First-principles data

[r²SCAN] ordered SrAg2Te1.5S0.5 (Amm2, No. 38): formation enthalpy = -0.82 eV atom⁻¹
[HSE06] CaFeCoC2 (I-4m2, No. 119): formation enthalpy = 0.31 eV atom⁻¹
[LDA] Ni2Sn2Sb (P21/m, No. 11) (remark: doubtful: it includes the strain energy of another functional's geometry): formation enthalpy = -0.18 eV atom⁻¹
[SevenNet-0 (machine-learned potential)] Ba2Pt2Al (R-3m, No. 166): formation enthalpy = -0.95 eV atom⁻¹
[HSE06] FrNa2LiCu2P2 (C2/m, No. 12): formation enthalpy = -0.41 eV atom⁻¹
[r²SCAN] Cu2CdIn2Se5 (Cm, No. 8): formation enthalpy = -0.59 eV atom⁻¹
[HSE06] AcZnPO (P4/nmm, No. 129): formation enthalpy = -1.98 eV atom⁻¹
[SevenNet-0+D3(BJ) (machine-learned potential)] ZrS2Br2 (C2/m, No. 12), atomically thin sheet, layer count 1: formation enthalpy = -1.30 eV atom⁻¹